First-principles data

Task: estimate the r2SCAN result for ZnS (F-43m) (in tension along [110], other stresses relaxed).
Answer: transverse strain along [001] at 1% tensile strain -0.6 %, transverse strain along [001] at 2.5% tensile strain -1.6 %, transverse strain along [001] at 5% tensile strain -3.2 %, transverse strain along [001] at 7.5% tensile strain -4.9 %, transverse strain along [001] at 10% tensile strain -6.7 % and transverse strain along [001] at 12.5% tensile strain -8.5 %

Q: What does r2SCAN give for ZnO (P63mc) (wurtzite structure, in tension along [10-11], other stresses relaxed)?
A: The transverse strain along [-12-10] at 1% tensile strain is -0.3 %, the transverse strain along [-12-10] at 2.5% tensile strain is -0.8 %, the transverse strain along [-12-10] at 5% tensile strain is -1.6 %, the transverse strain along [-12-10] at 7.5% tensile strain is -2.3 %, the transverse strain along [-12-10] at 10% tensile strain is -2.8 % and the transverse strain along [-12-10] at 12.5% tensile strain is -3.2 %.

Task: estimate the r2SCAN result for an ordered alloy with Sc substituting for 1 of 8 Ti atoms in TiN (Fm-3m) (neutral Ti7ScN8 cell of symmetry Fm-3m, in tension along [100], other stresses relaxed).
Answer: transverse strain along [010] at 1% tensile strain -0.2 %, transverse strain along [010] at 2.5% tensile strain -0.4 %, transverse strain along [010] at 5% tensile strain -0.8 %, transverse strain along [010] at 7.5% tensile strain -1.2 %, transverse strain along [010] at 10% tensile strain -1.5 % and transverse strain along [010] at 12.5% tensile strain -1.8 %

Q: What does r2SCAN give for CoAl (Pm-3m) (in tension along [211], other stresses relaxed) (remark: run without spin, though a magnetic state lies lower at the highest stress)?
A: The transverse strain along [01-1] at 1% tensile strain is -0.3 %, the transverse strain along [01-1] at 2.5% tensile strain is -0.7 %, the transverse strain along [01-1] at 5% tensile strain is -1.5 %, the transverse strain along [01-1] at 7.5% tensile strain is -2.3 %, the transverse strain along [01-1] at 10% tensile strain is -3.2 % and the transverse strain along [01-1] at 12.5% tensile strain is -4.1 %.

Task: estimate the r2SCAN result for NiGe (Pnma) (MnP-type structure, axes b < a < c, in tension along [100], other stresses relaxed).
Answer: transverse strain ε<sub>⊥</sub> orthogonal to [010] and the load under an applied tensile strain of 1% -0.2 %, transverse strain ε<sub>⊥</sub> orthogonal to [010] and the load under an applied tensile strain of 2.5% -0.1 %, transverse strain ε<sub>⊥</sub> orthogonal to [010] and the load under an applied tensile strain of 5% -0.2 %, transverse strain ε<sub>⊥</sub> orthogonal to [010] and the load under an applied tensile strain of 7.5% -0.1 %, transverse strain ε<sub>⊥</sub> orthogonal to [010] and the load under an applied tensile strain of 10% 0.0 % and transverse strain ε<sub>⊥</sub> orthogonal to [010] and the load under an applied tensile strain of 12.5% 0.1 %

Task: estimate the r2SCAN result for an ordered alloy with Nb substituting for 1 of 16 W atoms in W (Im-3m) (neutral W15Nb cell of symmetry Pm-3m, in tension along [100], other stresses relaxed).
Answer: transverse strain along [010] at 15% tensile strain -4.3 %, transverse strain along [010] at 17.5% tensile strain -5.1 %, transverse strain along [010] at 18.8% tensile strain -5.6 % and transverse strain along [010] at 20% tensile strain -6.0 %

Task: estimate the r2SCAN result for InAs (F-43m) (in tension along [211], other stresses relaxed).
Answer: transverse strain ε<sub>⊥</sub> orthogonal to [01-1] and the load under an applied tensile strain of 15% -3.3 %, transverse strain ε<sub>⊥</sub> orthogonal to [01-1] and the load under an applied tensile strain of 17.5% -3.9 %, transverse strain ε<sub>⊥</sub> orthogonal to [01-1] and the load under an applied tensile strain of 20% -4.4 %, transverse strain ε<sub>⊥</sub> orthogonal to [01-1] and the load under an applied tensile strain of 21.2% -4.7 % and transverse strain ε<sub>⊥</sub> orthogonal to [01-1] and the load under an applied tensile strain of 22.5% -4.8 %

Task: estimate the r2SCAN result for an ordered alloy with Al substituting for 1 of 16 Mo atoms in Mo (Im-3m) (neutral Mo15Al cell of symmetry Pm-3m, in tension along [100], other stresses relaxed).
Answer: transverse strain along [010] at 13.6% tensile strain -3.8 %, transverse strain along [010] at 15% tensile strain -4.4 % and transverse strain along [010] at 17.5% tensile strain -5.4 %

Q: What does r2SCAN give for VN (Fm-3m) (in tension along [111], other stresses relaxed) (remark: in r2SCAN the structure is unstable, or nearly so, even before it's strained)?
A: The transverse strain along [1-10] at 45% tensile strain is -8.8 %, the transverse strain along [1-10] at 47.5% tensile strain is -9.2 %, the transverse strain along [1-10] at 50% tensile strain is -9.4 %, the transverse strain along [1-10] at 52.5% tensile strain is -9.6 %, the transverse strain along [1-10] at 55% tensile strain is -9.8 % and the transverse strain along [1-10] at 57.5% tensile strain is -10.0 %.

Q: What does r2SCAN+rVV10 give for MoS<sub>2</sub> (P6<sub>3</sub>/mmc) (2H polytype, in tension along [0001], other stresses relaxed)?
A: The transverse strain ε<sub>⊥</sub> orthogonal to [2-1-10] and the load under an applied tensile strain of 1% is 0.0 %, the transverse strain ε<sub>⊥</sub> orthogonal to [2-1-10] and the load under an applied tensile strain of 2.5% is -0.1 %, the transverse strain ε<sub>⊥</sub> orthogonal to [2-1-10] and the load under an applied tensile strain of 5% is -0.1 %, the transverse strain ε<sub>⊥</sub> orthogonal to [2-1-10] and the load under an applied tensile strain of 7.5% is -0.1 %, the transverse strain ε<sub>⊥</sub> orthogonal to [2-1-10] and the load under an applied tensile strain of 8.8% is -0.1 % and the transverse strain ε<sub>⊥</sub> orthogonal to [2-1-10] and the load under an applied tensile strain of 10% is -0.1 %.